Calculated properties

When the (100) surface plane of Mg8Bi [I4/mmm] (14.6 Å film) is calculated with r2SCAN, the surface energy is 0.75 J m-2.
When the (110) surface plane of MgHfZrZn [P4mm] (4.4 Å film) is calculated with HISS+SOC (remark: doubtful: it includes the strain energy of another functional's geometry), the surface energy is 1.50 J m-2.
When the (100) surface plane of MnNi3 [I4/mmm] (3.5 Å film) is calculated with PET-OMat-S (machine-learned potential), the surface energy is 2.25 J m-2.
We ran PBEsol on the (11-20) surface plane of CaO [P63/mmc] (9.9 Å film) and found that its surface energy is 0.83 J m-2. Experiment gives CaO (Fm-3m) a mean surface energy of 1.37 J/m² (powder, 296 K, surface enthalpy from heat of solution, heat of dissolution).
We ran PBEsol on the (100) surface of CuSbTe [Pnma] (12.8 Å film) and found that its surface energy is 0.37 J m-2.
When the (110) surface of CaZrIr2 [P4/mmm] (11.4 Å film) is calculated with PBEsol, the surface energy is 1.76 J m-2.
When the (100) surface of Mg5In2Ga [I4/mmm] (6.7 Å film) is calculated with PBEsol, the surface energy is 0.71 J m-2.
When the (010) surface plane of Zr2Ti3RuN6 [C2/m] (9.2 Å film) is calculated with PET-OMat-S (machine-learned potential), the surface energy is 2.19 J m-2.
When the (110) surface plane of Ni5CuAl4 [P4/mmm] (8.1 Å film) is calculated with MACE-MPA-0 (machine-learned potential), the surface energy is 1.61 J m-2.
We ran r2SCAN on the (11-20) surface plane of TiTa2NbMo4 [R-3m] (11.3 Å film) and found that its surface energy is 2.66 J m-2.
We ran PBEsol on the (100) surface plane of WTaAs3 [C2/m] (22.1 Å film) and found that its surface energy is 0.84 J m-2.
We ran PBEsol on the (11-20) surface plane of PtNiAgAl3 [P3m1] (4.3 Å film) and found that its surface energy is 1.62 J m-2.
When the (100) surface plane of BaCaPb [P4/nmm] (10.5 Å film) is calculated with r2SCAN+rVV10 (remark: doubtful: it includes the strain energy of another functional's geometry), the surface energy is 0.68 J m-2.
When the (001) surface plane of TlPO3 [P21/c] (6.0 Å film) is calculated with r2SCAN, the surface energy is 0.18 J m-2.
We ran PBEsol on the (11-20) surface of La3Bi2S [P-3m1] (8.9 Å film) and found that its surface energy is 0.90 J m-2.
When the (010) surface plane of La4GeP2 [Cmcm] (13.7 Å film) is calculated with LDA (remark: doubtful: it includes the strain energy of another functional's geometry), the surface energy is 1.28 J m-2.
When the (010) surface plane of Ga3Al2NP4 [Cm] (5.6 Å film) is calculated with r2SCAN+D3(BJ) (remark: doubtful: it includes the strain energy of another functional's geometry), the surface energy is 1.14 J m-2.
When the (11-20) surface of K5AuP2 [R-3m] (13.9 Å film) is calculated with PBEsol, the surface energy is 0.39 J m-2.
When the (010) surface plane of Mn2Fe3Al3 [Immm] (3.9 Å film) is calculated with MACE-MPA-0 (machine-learned potential), the surface energy is 1.82 J m-2.
We ran mBEEF on the (100) surface plane of Co2NiAl [I-4m2] (3.6 Å film) (remark: doubtful: it includes the strain energy of another functional's geometry) and found that its surface energy is 2.24 J m-2.
We ran HSE12 on the (110) surface plane of Sc5FeZn4 [P4/mmm] (6.8 Å film) (remark: doubtful: it includes the strain energy of another functional's geometry) and found that its surface energy is 1.26 J m-2.
We ran HSE06 on the (010) surface plane of Ca3Pd2Au [Cmmm] (14.8 Å film) (remark: doubtful: it includes the strain energy of another functional's geometry) and found that its surface energy is 0.70 J m-2.
We ran HSE06 on the (110) surface plane of MgAgP [F-43m] (8.6 Å film) and found that its surface energy is 0.70 J m-2.
When the (110) surface of MgIrAgIn [F-43m] (9.1 Å film) is calculated with LDA (VWN) (remark: doubtful: it includes the strain energy of another functional's geometry), the surface energy is 1.26 J m-2.